DFT results

DFT-HSE06 run on Zn4Pt2La [#136], neutral Pt_Zn, 28-atom cell, from the pure elements (remark: doubtful: it includes the strain energy of another functional's geometry) finished: defect formation enthalpy ΔHf = -0.58 eV
DFT-r2SCAN run on PdMoP2 [P63/mmc], neutral Pd-on-Mo antisite, 32-atom cell, from the pure elements finished: defect formation enthalpy ΔHf = 2.33 eV
DFT-HSE06 run on Ni2TiZrGe4 [#99], Bi_Ge (site 1 of 3), 1 in 16 finished: ΔE_sub = 1.45 eV
DFT-PBEsol run on ZrAg2In [Fm-3m], neutral In vacancy, 32-atom cell, from the pure elements (remark: doubtful) finished: defect formation enthalpy ΔHf = 1.80 eV
DFT-HSE06 run on Al4Ga3P7 [#146], neutral V_Al (site 1 of 2), 28-atom cell finished: calculated widest band gap in the vicinity of the Fermi level = 1.238 eV, calculated HOMO-LUMO gap = 0.734 eV, net spin magnetic moment per cell = 3 μB, maximum spin magnetic moment on a single atom = 0.381 μB
DFT-PBEsol run on AuMoTi2(110) slab [#123], 11.3 Å film finished: surface energy γ = 2.12 J/m^2
r2SCAN+SOC run on L12 Rh3Nb(111) slab, 6.7 Å film finished: density of states within about 0.2 eV of the Fermi energy = 1.000 states/eV per atom
DFT (LDA) run on Sn7CdO8 [#25], neutral V_Sn (site 3 of 4), 32-atom cell finished: density of states within about 0.4 eV of the Fermi energy = 0.159 states/eV per atom
HSE06+D3(BJ) run on HfTe2 [#166], sheet, 1 layer finished: IP = 4.86 eV
PBEsol+DMFT run on Mn2ScYCSi2 [#8] finished: largest long-lived d-shell local moment in the paramagnetic state = 0.879 μB, largest instantaneous d-electron local moment = 2.133 μB
r2SCAN+SOC run on La2WMoC3 [Cm] finished: density of states within about 0.2 eV of the Fermi energy = 0.370 states/eV per atom
DFT-PBEsol run on Cu4AuY5(110) slab [#123], 9.8 Å film finished: electron work function = 3.28 eV
DFT-PBEsol run on CsCuF3 [I4/mcm] finished: K0 = 33 GPa
DFT (LDA) run on Y4BiAsTe2 [P2/m] finished: density of states within about 0.4 eV of the Fermi energy = 0.400 states/eV per atom
rVV10 run on SnWS4 [#164], neutral V_Sn, 48-atom cell, from the pure elements finished: defect formation enthalpy ΔHf = 2.85 eV
r2SCAN+rVV10 run on CuMn2As2O8(001) slab [#2], 18.5 Å film finished: maximum spin magnetic moment on a single atom = 4.307 μB